Computed values

MnCl3F4 [P-1, No. 2] by r2SCAN+rVV10 → EFG tensor eigenvalue Vzz for Mn 2.23 ×10²¹ V/m², quadrupole asymmetry parameter for manganese 0.48, Mn NQCC (absolute value) 17.8 MHz, highest nuclear quadrupole resonance frequency of manganese 5.12 MHz
TlPaNpO6 [Imma] by r2SCAN → average Bader volume per Tl atom 37.8 Å3, average Bader volume per Pa atom 15.9 Å3, average Bader volume per Np atom 14.1 Å3, average Bader volume per O atom 17.0 Å3
tantalum nickel phosphide TaNiP2 [Pnma, No. 62] by r2SCAN → real part of the dielectric function at 633 nm 3.5, imaginary permittivity ε″ at 633 nm 19
C12H9ClN2O4 [P-1, No. 2] by r2SCAN+rVV10 → ΔHf -0.04 eV/atom
sodium lithium vanadium fluoride Na2LiVF6 [P2_1/c, No. 14] by r2SCAN+U → magnetic moment 0.20 Bohr magnetons per atom
HgCd3Te4 [I-42m] by r2SCAN+rVV10 shifted to the HSE06 gap → ordinary refractive index at 589 nm 3.18, real part of the refractive index for E ∥ c at 589 nm 3.17
Ag8CuF6 [P-1] by r2SCAN → ΔHf -0.96 eV/atom
cesium gallium titanium chloride Cs2GaTiCl6 [Immm, No. 71] by r2SCAN+U+rVV10 → EFG tensor eigenvalue Vzz for Cs -0.74 ×10²¹ V/m², quadrupole asymmetry parameter for cesium 0.47, Cs NQCC (absolute value) 0.062 MHz, highest nuclear quadrupole resonance frequency of cesium 0.013 MHz, EFG tensor eigenvalue Vzz for Ga -0.37 ×10²¹ V/m², quadrupole asymmetry parameter for gallium 0.15
BaSrB2O5 [P21/c] by r2SCAN → VB1–VB2 splitting 0.00 eV
Mn-Ni-Zn compound Mn2Ni5Zn2 [C2/m, No. 12] by r2SCAN → average volume per atom 11.8 Å³ per atom
Ba2Ni2ClF7 [P2_1/m, No. 11] by r2SCAN+U → mean Bader effective charge QB of Ba 1.73 e, mean Bader effective charge QB of Ni 1.44 e, mean Bader effective charge QB of Cl -0.73 e, mean Bader effective charge QB of F -0.80 e
Y8Sn3AsTe4 [R-3m, No. 166] by r2SCAN+rVV10 → g(EF) 0.20 per eV per atom
ordered PtSe0.5S0.5 [P-4m2, No. 115] by r2SCAN → bulk modulus K 130 GPa
potassium rhodium fluoride KRhF4 [C2/c, No. 15] by HSE06 → theoretical direct gap Eg^dir 3.21 eV, theoretical electronic band gap Eg with SOC included 3.16 eV
Rh4IrPd [P4/mmm] by r2SCAN → ΔHf 0.03 eV/atom
Li2Sb(CO3)(PO4) [P2_1/m, No. 11] by r2SCAN → electron effective mass along b 0.64 m_0, conduction-band effective mass at 22° from [10−1] 4.8 m_0, conduction-band effective mass at 11° from [101] 5.7 m_0
Sc2(SeO4)3 [P21/c] by r2SCAN → electron DOS mass mde 1.5 m_0, NC (300 K) 4.8e+19 cm^-3, spacing of the two lowest CBs 0.09 eV, valence-band hole effective mass 12 m_0, density-of-states mass md* for holes 8.4 m_0, 300 K effective density of valence-band states NV 6.1e+20 cm^-3
La2NiSi2 [C2/m] by r2SCAN (remark: metallic, and in good metals electrons carry most of the heat) → Pugh's ratio B/G 1.80, speed of sound (longitudinal) 4.65 km s⁻¹, transverse acoustic velocity 2.63 km s⁻¹, mean sound speed 2.92 km s⁻¹, Debye temperature 308 K, κ_min 0.69 W/(m K)
sodium osmium fluoride NaOsF8 [P4/nmm, No. 129] by r2SCAN → average volume per atom 12.1 Å³ per atom
ordered LiGaSe1.5S0.5 [C2, No. 5] by r2SCAN → shortest Ga–S bond length 2.30 Å, shortest Ga–Se bond length 2.41 Å, shortest Li–S bond length 2.44 Å
NaGeSbO5 [C2/c] by r2SCAN → mh* (7° from c*) 1.8 m_0, mh* (7° from a) 4.9 m_0, hole effective mass along [010] 5.5 m_0
CaLa5Bi6 [C2/m] by r2SCAN+rVV10 → shortest Ca–Bi bond length 3.30 Å, shortest La–Bi bond length 3.30 Å
lanthanum rhodium selenide La2RhSe [R-3m, No. 166] by r2SCAN+rVV10 → wavelength of the dip in reflectivity 650 nm, dip reflectance 32 %
La2Rh6P [Fm-3m] by r2SCAN → modulus of rigidity 37.6 GPa, Young modulus 105 GPa, Poisson's ratio 0.39, D_calc 9.91 g/cm^3, modulus of hydrostatic compression 158 GPa, elastic anisotropy index Aᵁ 0.20